First-principles data

crystal & space group & theory & volume per atom [Å^3/atom] \\
\hline
HfTa$_3$Ga$_2$ & #42 & r2SCAN meta-GGA & 17.3 \\